{"compound": "a-InGaZnO (In:Ga:Zn = 3:1:1)", "system": "In atom (bonded to 5 O; 3.70 Å from the defect) at an O vacancy (charge 0; the missing O was bonded to 2 In, 1 Ga and 1 Zn; nearest metals In at 1.4 Å, Ga at 1.7 Å, Zn at 2.5 Å, In at 2.5 Å and In at 3.7 Å)", "method": "r2SCAN meta-GGA", "remark": "such values missed their lab check, which had only other elements; a learned potential made the glass", "indium-115 quadrupolar coupling C_Q [MHz]": 181, "η_Q": 0.55}
{"compound": "amorphous In-Ga-Zn oxide (In:Ga:Zn = 3:2:1)", "system": "In atom (bonded to 5 O at 2.07 to 2.17 Å), defect-free, quenched sample 2", "method": "HSE06 on r²SCAN geometries", "remark": "such values missed their lab check, which had only other elements; a learned potential made the glass", "indium-115 quadrupolar coupling C_Q [MHz]": 207}
{"compound": "amorphous In-Zn-O with In:Zn = 1:1", "system": "In atom (bonded to 6 O; 2.64 Å from the defect) at an O vacancy (charge 0; the missing O was bonded to 4 In; nearest metals In at 1.7 Å, In at 2.2 Å, In at 2.3 Å, In at 2.6 Å and Zn at 3.1 Å)", "method": "HSE06 on r²SCAN geometries", "remark": "such values missed their lab check, which had only other elements; a learned potential made the glass; includes a lasting rearrangement of the glass", "indium-115 quadrupolar coupling C_Q [MHz]": -267}
{"compound": "amorphous InGaZnO4 quenched at 3 K/ps", "system": "In atom (bonded to 6 O; 3.51 Å from the defect) at an O vacancy (charge +2; the missing O was bonded to 1 In, 1 Ga and 2 Zn; nearest metals Zn at 2.2 Å, In at 2.5 Å, Ga at 2.7 Å, Zn at 3.0 Å and In at 3.5 Å)", "method": "r2SCAN meta-GGA", "remark": "such values missed their lab check, which had only other elements; a learned potential made the glass; includes a lasting rearrangement of the glass", "indium-115 quadrupolar coupling C_Q [MHz]": 94, "η_Q": 0.89}